DFT results

[r2SCAN meta-GGA] HfAgZn11 in C2/m: worst-axis resistivity scaling figure of merit ρ0 × λ = 23.1 ×10⁻¹⁶ Ω m²
[r2SCAN meta-GGA] NiRhSn2 in Pnnm: EFG Vzz (Ni) = -4.83 ×10²¹ V/m², η of the EFG at Ni = 0.09, absolute value of eQV_zz/h at the nickel nucleus = 18.9 MHz, max. NQR freq. (Ni) = 9.48 MHz, EFG Vzz (Rh) = -7.98 ×10²¹ V/m², η of the EFG at Rh = 0.49
[r²SCAN+rVV10] Na3LiPu2Te6 in C2/m: ΔE_hull = 59 meV atom⁻¹, atomisation energy per atom = 3.44 eV/atom, theoretical density = 5.96 g/cm^3, formation energy with SOC = -1.155 eV/atom
[r²SCAN+rVV10] BiI2Br in C2/m: distance between the nearest bismuth and bromine atoms = 2.91 Å, distance between the nearest bismuth and iodine atoms = 3.06 Å
[r2SCAN meta-GGA] SrO2 in Pnma (remark: elastically unstable): elastic stiffness constant C44 = 35.3 GPa, elastic stiffness constant C55 = -10.9 GPa, elastic stiffness constant C66 = 52.3 GPa
[r2SCAN meta-GGA] Ti2Mn12P7 in P-6: formation enthalpy = -0.7 eV/atom
[r²SCAN+rVV10 shifted to the HSE06 gap] RbSnSe2S in P-1: theoretical absorption edge offset above Eg = 0.50 eV, threshold energy for direct absorption of 10 per micrometer = 2.89 eV, absorption coefficient at 589 nm from direct transitions = 0.00 per μm, maximum theoretical PV efficiency for a 0.5-micrometer-thick absorber (direct absorption only) = 12.2 %
[r2SCAN meta-GGA] CaHgSn in P63mc: C_abs/V of a small sphere in water (400–700 nm) = 9.5 μm²/μm³, C_abs/V of a small sphere in water (700–1350 nm) = 2.4 μm²/μm³
[r²SCAN+U] CrV5(PO4)6 in P1: elastic stiffness constant C45 = -1.7 GPa, elastic stiffness constant C46 = 5.1 GPa, elastic stiffness constant C56 = 12.1 GPa
[r²SCAN with spin–orbit coupling] YNbPt2Sn2 in Pmn21: SOC-corrected r2SCAN band gap = 0.64 eV
[r²SCAN+rVV10 shifted to the HSE06 gap] RbLiSrCl4 in P21/m: n(0) = 1.64, optical dielectric constant = 2.68, refractive index n (λ = 589 nm) = 1.66, birefringence in the long-wavelength limit = 0.018, double refraction for 589 nm light = 0.019, Abbe value = 49
[r2SCAN meta-GGA] BaScBSe4 in P21/m: CBM effective mass = 1.30 m0